Computed values

- reaction Mo((CH3)3CN)2(N(CH3)2)2* → Mo((CH3)3CN)2(N(CH3)2)* + N(CH3)2* on Si-terminated tetragonal MoSi2(112) precovered with 3.6 I per nm², lateral cell area: 1.65 nm²: rev-vdW-DF2 (remark: this method missed its lab check on clean surfaces' barriers; the clean surface was searched harder than the layer; no saddle was found on the path; it binds differently on the clean surface) gas-referenced peak energy of the proposed pathway relative to that on the bare surface 1.10 eV
- polar orthorhombic (Pca21) Hf0.75Zr0.25O2 with Mg on 3.12% of the cation sites and compensating vacancies on 1.56% of the O sites, stress-free, one quasi-random Hf23Zr8MgO63 cell, uniform polarization reversal with the polar and spacer layers swapping roles: DFT-LDA (remark: not checked against measurements) energy of the polarization-reversed state with respect to the starting state, for a fixed dopant arrangement 21.6 meV per formula unit, half of the polarisation reversal 2P_s along the c-axis 53.1 μC cm⁻²
- WC in P-6m2, substitutional Ir impurity at the W site, element-rich limits at μi = μi(pure element) or where a vacancy formation energy reaches zero, other compounds neglected: optB86b-vdW on r²SCAN geometries (remark: not checked against measurements) defect formation energy of dissolved Ir, W-rich chemical potentials, bulk Ir reference 1.96 eV, defect formation energy of dissolved Ir, C-rich chemical potentials, bulk Ir reference 1.47 eV
- product complex of the gas-phase ligand exchange Pt(acac)2 + SiCl₄ → Pt(acac)Cl + SiCl₃OC(CH₃)(CHC(CH₃)(O)), singlet; acac: acetylacetonate: ωB97X-D3(BJ) d(Pt–O) for the bond broken by the reaction 3.37 Å, bond order (Mayer) of the Pt–O bond broken on going from reactants to products 0.00, d(Si–Cl) for the bond broken by the reaction 2.45 Å, bond order (Mayer) of the Si–Cl bond broken on going from reactants to products 0.56, r_Pt–Cl (bond formed during the reaction) 2.29 Å, Mayer bond order of the Pt–Cl bond formed in the reaction 0.64
- the gas-phase protolysis Hf(OH)Cl3 + H2O → Hf(OH)2Cl2 + HCl: transition-state theory with Eckart tunneling on r²SCAN-D4//ωB97X-D3(BJ) (remark: the same calculation in ωB97M-V missed its lab check on rates) decadic logarithm of the reaction rate constant in cm³ per molecule per second at 100 °C in the high-pressure limit -14.5, decadic logarithm of the reaction rate constant in cm³ per molecule per second at 200 °C in the high-pressure limit -14.1, decadic logarithm of the reaction rate constant in cm³ per molecule per second at 300 °C in the high-pressure limit -13.9, decadic logarithm of the reaction rate constant in cm³ per molecule per second at 400 °C in the high-pressure limit -13.6
- Hf–O bond cleavage of the Hf(OH)₃–OY(OH)₂(H₂O) cluster (a doped/mixed HfO₂ model) by OH⁻ in water, hydrolysis reaction, 3 additional explicit waters, etchant concentration 1 mol/L: r²SCAN-D4/SMD//B3LYP-D4 (remark: this method missed its lab check; the metal has fewer neighbors than in many solids, so may react far more easily than its film; the metal may hold too few waters; ωB97M-V's barriers on metals are below measured ones; forms with a further bridge, which can be much lower, were left out) Gibbs free energy of activation ΔG‡ at 25 °C for the greatest climb from the reactants or any previously reached minimum 56.5 kJ/mol, log10 of the reaction rate per bond in 1/s from the Eyring equation at 25 °C with 1 M etchant 2.9
- TiAlN2 in I41/amd, interstitial He, another low site, He next to 1 Al and 2 N, 0.95 Å from the nearest ideal Al site: r²SCAN+rVV10 on rescaled r²SCAN geometries (remark: not checked against measurements) relative energy above the r2SCAN lowest-energy site, where He has 2 Ti, 4 N and 2 Al nearest neighbors, no ZPE 0.03 eV
- gas-phase ion-pair formation e⁻ + LaCl2(OtBu) → LaCl(OtBu)⁺ + Cl⁻ + e⁻: CCSD(T)//ωB97X-D3(BJ) (remark: not checked against measurements) 0 K thermochemical limit for the reaction 6.94 eV